Computed values

* Mo(PhEt)2/purge/N2H4/purge sequence for thermal Mo ALD on Mo(110), doses: 10 Pa for 2 s then 100 Pa for 10 s, with 5 s purges, PhEt: ethylbenzene: a mean-field microkinetic model on optB88-vdW//rev-vdW-DF2 (worse than guessing on published processes) (remark: this model missed its lab check; the model has no sink for the precursor's carbon, so any that stays limits growth; saturation is unsure, as dense layers rebuild the surface; no growth of Mo, with solid C favoured; that may be false, as this functional puts deposition too far uphill) net Mo growth per cycle (200 °C) 0.00 atoms/nm²